Simulation summary

Q: What does r²SCAN give for RuAsN in Pmn21 (remark: doubtful)?
A: The mean density of states in a window of roughly ±0.2 eV centred on E_F is 0.090 states/eV per atom.

Task: estimate the vdW-DF-C09 result for Si5C3 in Cm.
Answer: mean density of states in a window of roughly ±0.2 eV centred on E_F 0.119 states/eV per atom

Task: estimate the r²SCAN result for alpha-WB(110) surface in I41/amd (t_film = 4.4 Å).
Answer: mean density of states in a window of roughly ±0.2 eV centred on E_F 0.355 states/eV per atom

Q: What does LDA give for Ta2WMo2(010) surface in Fmmm (t_film = 9.1 Å)?
A: The mean density of states in a window of roughly ±0.2 eV centred on E_F is 0.797 states/eV per atom.

Q: What does GGA-PBEsol give for rhombohedral Sb(10-11) surface in R-3m (t_film = 18.0 Å)?
A: The mean density of states in a window of roughly ±0.2 eV centred on E_F is 0.180 states/eV per atom.

Task: estimate the r²SCAN+D3(BJ)-ATM result for a two-dimensional (2D) nanosheet of TaSnS4 in P2/m (number of layers: 1).
Answer: mean density of states in a window of roughly ±0.2 eV centred on E_F 0.385 states/eV per atom

Q: What does GGA-PBE give for the (110) surface of WGeSi in I4mm (4.6 Å film)?
A: The mean density of states in a window of roughly ±0.2 eV centred on E_F is 0.904 states/eV per atom.

Task: estimate the r²SCAN result for γ''-FeN(110) surface (t_film = 7.5 Å) (remark: doubtful).
Answer: mean density of states in a window of roughly ±0.2 eV centred on E_F 0.525 states/eV per atom

Q: What does PBE+D3(BJ) give for a two-dimensional (2D) nanosheet of TaMo2S5Se in Cm (2-layer slab)?
A: The mean density of states in a window of roughly ±0.2 eV centred on E_F is 0.370 states/eV per atom.

Q: What does GGA-PBE give for YB2C2(101) surface in P4/mbm (t_film = 7.3 Å)?
A: The mean density of states in a window of roughly ±0.2 eV centred on E_F is 0.255 states/eV per atom.

Q: What does GGA-PBE give for hexagonal close-packed Pd?
A: The mean density of states in a window of roughly ±0.2 eV centred on E_F is 2.425 states/eV per atom and the average Fermi velocity is 2.168 10⁵ m/s.

Task: estimate the revPBE result for a thin (110)-oriented layer of NiAl (approximately 12 Å thick, with Pt on the outermost Al sites).
Answer: mean density of states in a window of roughly ±0.2 eV centred on E_F 0.614 states/eV per atom

Task: estimate the GGA-PBEsol result for the (100) surface of Hf3Ge2 in P4/mbm (3.6 Å film).
Answer: mean density of states in a window of roughly ±0.2 eV centred on E_F 1.412 states/eV per atom

Task: estimate the GGA-PBE result for rock-salt CdO(001) surface (t_film = 11.9 Å) (remark: doubtful).
Answer: mean density of states in a window of roughly ±0.2 eV centred on E_F 0.061 states/eV per atom

Q: What does GGA-PBEsol give for ZnGeAs2 in R3m?
A: The mean density of states in a window of roughly ±0.2 eV centred on E_F is 0.158 states/eV per atom and the average Fermi velocity is 4.887 10⁵ m/s.

Q: What does GGA-PBEsol give for α-MoB2(11-20) surface in P6/mmm (t_film = 10.6 Å)?
A: The mean density of states in a window of roughly ±0.2 eV centred on E_F is 0.503 states/eV per atom.

Q: What does GGA-PBEsol give for CoCu2(0001) surface in P-3m1 (t_film = 19.0 Å)?
A: The mean density of states in a window of roughly ±0.2 eV centred on E_F is 0.871 states/eV per atom, the spin polarisation near the Fermi level is -59.61 % and the maximum spin magnetic moment on a single atom is 1.612 Bohr magnetons.

Task: estimate the GGA-PBE result for the (001) surface of MnRuP2 in P21/m (6.0 Å film) (remark: doubtful).
Answer: mean density of states in a window of roughly ±0.2 eV centred on E_F 1.117 states/eV per atom

Q: What does r²SCAN give for YTaSe6 in Pm?
A: The mean density of states in a window of roughly ±0.2 eV centred on E_F is 0.212 states/eV per atom.

Q: What does r²SCAN+rVV10 give for a two-dimensional (2D) nanosheet of TaMoSe2S2 in Cm (number of layers: 1)?
A: The mean density of states in a window of roughly ±0.2 eV centred on E_F is 0.474 states/eV per atom.

Q: What does LDA give for a thin (001)-oriented layer of ScS (approximately 8 Å thick, with In on the outermost Sc sites)?
A: The mean density of states in a window of roughly ±0.2 eV centred on E_F is 0.898 states/eV per atom.

Task: estimate the GGA-PBE result for a thin (110)-oriented layer of Zr2PdZn (approximately 10 Å thick, with Pt on the outermost Pd sites).
Answer: mean density of states in a window of roughly ±0.2 eV centred on E_F 1.198 states/eV per atom

Task: estimate the GGA-PBEsol result for FeCoB in Ima2.
Answer: mean density of states in a window of roughly ±0.2 eV centred on E_F 0.739 states/eV per atom, spin polarisation near the Fermi level -24.52 % and maximum spin magnetic moment on a single atom 1.943 Bohr magnetons

Q: What does GGA-PBE give for MoPt2(010) surface in Immm (t_film = 3.9 Å)?
A: The mean density of states in a window of roughly ±0.2 eV centred on E_F is 1.343 states/eV per atom.

Task: estimate the r²SCAN result for TaVN(100) surface in P4/nmm (t_film = 4.6 Å).
Answer: mean density of states in a window of roughly ±0.2 eV centred on E_F 0.781 states/eV per atom

Q: What does vdW-DF2 give for a two-dimensional (2D) nanosheet of TiSSe in P3m1 (number of layers: 1)?
A: The mean density of states in a window of roughly ±0.2 eV centred on E_F is 0.238 states/eV per atom.

Q: What does GGA-PBE give for the (101) surface of Ca3Cu2O4Cl2 in I4/mmm (11.4 Å film)?
A: The mean density of states in a window of roughly ±0.2 eV centred on E_F is 0.210 states/eV per atom.

Q: What does GGA-PBE give for TiGeSi(100) surface in Fdd2 (t_film = 6.1 Å)?
A: The mean density of states in a window of roughly ±0.2 eV centred on E_F is 0.742 states/eV per atom.

Q: What does PBE+rVV10L give for PdNiGeSi in Pmn21?
A: The mean density of states in a window of roughly ±0.2 eV centred on E_F is 0.261 states/eV per atom.

Q: What does vdW-DF2 give for a thin (111)-oriented layer of Mo (thickness ≈ 8 Å)?
A: The mean density of states in a window of roughly ±0.2 eV centred on E_F is 0.767 states/eV per atom.

Q: What does LDA give for the (100) surface of Ti2SiGe in C2/m (8.7 Å film)?
A: The mean density of states in a window of roughly ±0.2 eV centred on E_F is 0.745 states/eV per atom.

Q: What does r²SCAN give for MoAlB MAB phase in Cmcm?
A: The mean density of states in a window of roughly ±0.2 eV centred on E_F is 0.208 states/eV per atom.